Computed values

(100)-oriented Ca2Rh2Zn surface (C2/c), film thickness 14.1 Å / vdW-DF3-opt2 / density of states within about 0.2 eV of the Fermi level: 0.551 states/eV per atom
(110)-oriented Cs2TaF2Br4 surface (C2/m), film thickness 6.1 Å / r²SCAN / density of states within about 0.2 eV of the Fermi level: 0.576 states/eV per atom
(110)-oriented VPt4 surface (I4/m), film thickness 13.0 Å / PBEsol / density of states within about 0.2 eV of the Fermi level: 1.250 states/eV per atom
(10-10)-oriented ScHf2N3 surface (P-3m1), film thickness 11.0 Å / r²SCAN / density of states within about 0.2 eV of the Fermi level: 0.260 states/eV per atom
Sc2Ru3Al (Cmmm) / LDA / density of states within about 0.2 eV of the Fermi level: 0.875 states/eV per atom
Ti3Rh2Pd (P4/mmm) / PBEsol / density of states within about 0.2 eV of the Fermi level: 1.328 states/eV per atom
Ta5Mo4Co (P4/mmm) / r²SCAN / density of states within about 0.2 eV of the Fermi level: 0.645 states/eV per atom
CaRhSn2, film, in (001) orientation,, ~15 Å thick, outermost Sn replaced by Pb / r²SCAN / density of states within about 0.2 eV of the Fermi level: 0.477 states/eV per atom
(100)-oriented Ti4N5 surface (I4/m), film thickness 9.9 Å / optB88-vdW / density of states within about 0.2 eV of the Fermi level: 0.195 states/eV per atom
(101)-oriented Pd4Ag3 surface (I4/mmm), film thickness 8.3 Å / SG4 / density of states within about 0.2 eV of the Fermi level: 0.960 states/eV per atom
Nb4VIr5 (P4/mmm) / HSE06 / density of states within about 0.2 eV of the Fermi level: 0.703 states/eV per atom
Zr3Ti2Zn (P4/mmm), (110) surface, 6.4 Å film / r²SCAN (remark: doubtful) / density of states within about 0.2 eV of the Fermi level: 1.392 states/eV per atom
Na6MgSn2 (C2/m) / LDA / density of states within about 0.2 eV of the Fermi level: 0.128 states/eV per atom
HfZrBi (I4mm) / r2SCAN+SOC / density of states within about 0.2 eV of the Fermi level: 0.880 states/eV per atom / mean Fermi velocity: 2.728 10⁵ m/s
Fe3Ge2 (R-3m), (10-11) surface, 12.5 Å film / PBEsol / density of states within about 0.2 eV of the Fermi level: 0.681 states/eV per atom / spin polarisation near the Fermi level: -17.75 % / largest spin moment on one atom: 2.165 μB
(001)-oriented CaMg3Zn surface (P2_1/m), film thickness 7.8 Å / r²SCAN (remark: doubtful) / density of states within about 0.2 eV of the Fermi level: 0.480 states/eV per atom